First-principles data

4H-SiC, vacancy–vacancy defect pair (VC–VC), on the hexagonal site of C and the quasi-cubic site of C, net spin 0 μB at charge +2 and 1 μB at charge +1 by DD-r²SCAN => generalised configuration coordinate offset ΔQ between the +2 and +1 charge states 1.52 amu^½ Å, maximum ionic displacement between the +2 and +1 charge states 0.19 angstrom
aqueous Si(OSiH3)F2-OSiH3 + NH2O⁻ reaction (Si–O cleavage, SiO2 cluster model), 3 further explicit waters, etchant at 1 mol/L, associative path by ωB97M-V/SMD//B3LYP-D4 (remark: this method missed its lab check) => free energy of the pre-reaction complex with respect to the isolated reactants at 25 °C 21.8 kJ mol⁻¹, Gibbs free energy of the first transition state (Si-O bond formation and H transfer) relative to the separated reactants at 25 °C 26.6 kJ mol⁻¹, ΔG(INT1, adduct) at 25 °C relative to separated reactants -64.6 kJ mol⁻¹, Gibbs energy at 25 °C of the second transition state, where the silicon–oxygen bond forms, referenced to infinitely separated reactants -20.5 kJ mol⁻¹, ΔG of the second intermediate vs. separated reactants (adduct, 25 °C) -41.9 kJ mol⁻¹, ΔG(separated reactants → Si-O cleavage TS3) at 25 °C 5.4 kJ mol⁻¹
dissociation of rearranged CI4⁺ into CI3⁺ and I in the gas phase by ωB97M-V//ωB97X-D3(BJ) (remark: not checked against measurements) => D(0 K) 0.09 eV
indium gallium zinc oxide InGaZnO4 in P2/m, Zn–Ga defect pair (ZnGa–GaZn), Ga and Zn ordered in rows, charge +1, spin 1/2, about C1 symmetry, nucleus: Zn with 4 O at 1.93 to 2.05 Å, part of the defect, 2.49 Å from the atom with the most spin by PBEsol on HSE06 geometries => ⁶⁷Zn quadrupolar coupling constant C_Q 9.24 MHz, Voronoi spin population of the atom 0.031 electrons
an isolated pair of neutral Mn and Tl atoms, lowest electronic state found, relative to the separate atoms by scalar-relativistic LDA (remark: not checked against measurements; lacks spin-orbit coupling, which matters here) => two-body interaction energy at 1.6 Å separation 13.92 eV, two-body interaction energy at 1.8 Å separation 4.871 eV, two-body interaction energy at 2 Å separation 1.063 eV, two-body interaction energy at 2.2 Å separation -0.518 eV, two-body interaction energy at 2.4 Å separation -1.305 eV, two-body interaction energy at 2.6 Å separation -1.563 eV
the reaction CCHCHCHCH(C)O* → CCHCCHCH(C)O* + H* on Ru(10-15) by harmonic transition-state theory on RPBE//rev-vdW-DF2 => lg(k_fwd/s⁻¹) at 200 °C -1.0, lg(k_fwd/s⁻¹) at 300 °C 1.6, lg(k_fwd/s⁻¹) at 400 °C 3.4, common logarithm of the rate constant of the back reaction in s⁻¹ per site, at 300 °C and unit coverages 5.3
slab model of the tetragonal HfO2 (100) surface (P42/nmc, free-standing, 8 cation layers), indexed on a 3.6 × 3.6 × 5.2 Å cell, with 4 H2O taken up on each face per 37 Å² cell by r²SCAN+rVV10 (remark: this method missed its lab check; it may have no barrier to the lower form; only metastable) => surface energy per unit area (mean of both faces, relative to the crystal and free H2O at 0 K) -0.5 J m⁻²
AlN(0001), with NH2 on three in four of the top Al atoms and NH3 on the rest, reaction Ru(C6H6)(chd) → Ru(C6H6)* + chd (Ru(C6H6)(chd) = (benzene)(1,3-cyclohexadiene)ruthenium), 1.00 nm² cell, gas at 10 Pa by transition-state theory on r²SCAN+rVV10 (remark: this method missed its lab check on sticking probabilities; a lower path may exist; a spin crossing wasn't calculated; the path was followed in a higher electronic state; the polar slab has an unscreened field) => log10 of the net rate per site in s⁻¹ at 150 °C, for this reaction in the absence of competing ones -23.5, log10 of the net rate per site in s⁻¹ at 250 °C, for this reaction in the absence of competing ones -18.8, log10 of the net rate per site in s⁻¹ at 350 °C, for this reaction in the absence of competing ones -15.6, log10 of the net rate per site in s⁻¹ at 450 °C, for this reaction in the absence of competing ones -13.2
Sn(NMe2)4 adsorbed on bare Mo(110), coverage 0.89 per nm², reacted: split into SnC4H12N2 (on Mo) and 2 × C2H6N (on Mo), 2 Sn-N bonds opened by rev-vdW-DF2 (remark: the same calculation in r2SCAN+rVV10 missed its lab check; other products may be lower) => energy change on reactive adsorption of the gas-phase molecule (negative if exothermic) -6.04 eV
gas-phase dissociative electron attachment e⁻ + GeMeBr2 → GeBr2 + CH3⁻ by CCSD(T)//ωB97X-D3(BJ) (remark: not checked against measurements) => 0 K thermochemical threshold energy 1.25 eV
amorphous SiO2 with 4.1 OH per nm², inhibitor layer of trimethoxy(phenyl)silane (bound by SiPh(OMe)3 + H* → SiC8H11O2* + CH4O), 1.45 nm² cell by optB88-vdW//r²SCAN+rVV10 (remark: r2SCAN+rVV10 missed its lab check on layers' densities and losses; one patch of a glass that a learned potential made; the slab has a lower form; this layer may not form) => saturation density of molecules, until sites are exhausted or further molecules bind over 0.5 eV more weakly than the first 2.1 molecules per nm²
monoclinic ZrO2 in P21/c, Sn on the Zr site (SnZr), with the pure elements as reservoirs by r²SCAN with HSE06 band edges (remark: not checked against measurements) => energy of defect formation with the Fermi level at the gap centre 6.19 eV, equilibrium charge state for a mid-gap Fermi level 0.00 e